{"formula": "Ir2Ti4Si3Ge", "sg": "Imma", "xc": "PET-OMat-S (machine-learned potential)", "formation energy from the elements [eV/atom]": -0.84}
{"formula": "W2Ba3O9", "sg": "R-3m", "case": "under 6 GPa pressure", "xc": "DSH", "theoretical energy gap [eV]": 5.09}
{"formula": "V6NO", "sg": "R-3", "xc": "PBEsol+SOC", "average DOS within approximately ±0.2 eV of the Fermi level [states/eV per atom]": 0.861}
{"formula": "InLu3C", "sg": "Pm-3m", "xc": "r²SCAN", "volume per atom [Å³/atom]": 21.7}
{"formula": "Sc2In2AlN5", "sg": "R3m", "xc": "GW (G0W0 from r2SCAN)", "theoretical minimum direct band gap [eV]": 2.679}
{"formula": "AgPbOBr", "sg": "P4/nmm", "case": "at 3 GPa", "xc": "HSE06", "theoretical energy gap [eV]": 1.44}
{"formula": "In3CuLu4", "sg": "P4/mmm", "case": "(001) in-plane biaxial strain of +2.4%", "xc": "PET-MAD-S 1.6 (machine-learned potential)", "E_strained − E_unstrained [meV per atom]": 7.391, "average of the two in-plane principal stresses (tension taken as positive) [GPa]": 1.980}
{"formula": "SiGe3", "sg": "P3m1", "case": "(0001) in-plane biaxial strain of +1.5%", "xc": "GFN1-xTB (tight binding)", "E_strained − E_unstrained [meV per atom]": 4.854, "average of the two in-plane principal stresses (tension taken as positive) [GPa]": 2.137}
{"formula": "Ni5GaAs", "sg": "P4/mmm", "xc": "rMS-RPBEl", "formation energy from the elements [eV/atom]": -0.32}
{"formula": "ZnFe2Mn", "sg": "P4/mmm", "xc": "PBEsol", "remark": "doubtful", "formation energy from the elements [eV/atom]": 0.14}
{"formula": "Al7Ti3", "sg": "C2/m", "case": "(001) in-plane biaxial strain of -3.6%", "xc": "EAM (force field)", "volume per atom [Å³/atom]": 16.0}
{"formula": "La2Fe4AsPN2", "sg": "Amm2", "case": "no spin", "xc": "HSE06", "volume per atom [Å³/atom]": 13.6}
{"formula": "Zr12AlSi5C6", "sg": "P-62m", "case": "on the lattice of Nb12AlSi5C6", "xc": "r²SCAN", "mean nearest-neighbor separation [angstrom]": 2.327, "average of the 3 shortest interatomic distances from the Zr site [angstrom]": 2.227}
{"formula": "IrCoRhV", "sg": "Pmmm", "case": "(001) in-plane biaxial strain of -0.8%", "xc": "r²SCAN", "a [angstrom]": 3.578, "b [angstrom]": 3.712, "c lattice constant [angstrom]": 3.791, "crystal density [g/cc]": 13.36, "mean nearest-neighbor separation [angstrom]": 2.578, "min. Co–1NN distance [angstrom]": 2.578}
{"formula": "Fe3CoMn2", "sg": "C2/m", "case": "-1.6% biaxial strain in the (001) plane", "xc": "MEAM (force field)", "volume per atom [Å³/atom]": 11.7}
{"formula": "Cu6PdGe", "sg": "P-6m2", "xc": "HSE06", "remark": "doubtful: it includes the strain energy of another functional's geometry", "formation energy from the elements [eV/atom]": -0.09}